First-principles data

DFT-r2SCAN gives an In atom (neighbours O at 2.07, 2.16, 2.20, 2.27, 2.27 and 2.31 Å; nearest metal Ga at 2.99 Å) in amorphous InGaZnO4 of low density (4.75 g/cm³) (defect-free, quenched sample 5) (remark: not checked against measurements; a learned potential made the glass) an In 1s BE shift (initial state only) vs. mean In BE of the defect-free film of -0.11 eV.